* rearranged form of bare monoclinic HfO2(001), then modified (O replaced by S: 8.5 per nm²), recoil ejection of HfS4 from the surface, kick along the outward normal to the group HfS4 as a whole with ligands that it shared with its neighbours, which has 2 Hf-O and 7 S-Hf bonds to the surface and whose Hf lies 1.38 Å below the highest atom, 1.06 nm² cell at 0 K, one trajectory after a recoil of 17.59 eV, the departing fragment being the kicked atoms with any ligands that hung on them, less any that have broken away: r²SCAN molecular dynamics elevation gain of the departing fragment at 173.79 fs 3.78 Å, elevation gain of the departing fragment at 194.79 fs 4.02 Å, elevation gain of the departing fragment at 242.64 fs 4.53 Å, elevation gain of the departing fragment at 296.81 fs 5.03 Å
* Si(100)-(2×1):H surface (initially one H per dimer atom) with HCl added at a coverage of 5.1 nm⁻², recoil ejection of Cl from the surface, kick along the outward normal to the Cl atom, which has 1 Cl-Si bond to the surface and is outermost, 1.18 nm² cell at 0 K, one trajectory after a recoil of 4.585 eV, the departing fragment being the kicked atoms with any ligands that hung on them, less any that have broken away: r²SCAN molecular dynamics elevation gain of the departing fragment at 10.37 fs 0.51 Å, elevation gain of the departing fragment at 22.62 fs 1.03 Å, elevation gain of the departing fragment at 38.02 fs 1.56 Å, elevation gain of the departing fragment at 60.02 fs 2.01 Å, elevation gain of the departing fragment at 123.82 fs 2.50 Å, elevation gain of the departing fragment at 233.82 fs 3.02 Å